When Si-Cl bond breaking on halogen-etched silicon with H2O as the attacking species (SiH(SiH$_3$)$_2$-Cl cluster, aq.) (3 additional explicit water molecules, pure water, associative mechanism) is calculated with PBE0-D3(BJ)/SMD//B3LYP-D4 (remark: this method missed its lab check), the Gibbs free energy of the reactant complex relative to the separated reactants at 25 °C is 23.1 kJ mol⁻¹, the free energy of the adduct intermediate relative to the isolated reactants at 25 °C is 20.6 kJ mol⁻¹, the G$_{rel}$ of transition state 2 (H transfer and Si–Cl bond rupture, 25 °C, zero at the isolated reactants) is 22.0 kJ mol⁻¹ and the relative Gibbs energy of the post-reaction complex (25 °C, separated reactants as zero) is 2.9 kJ mol⁻¹.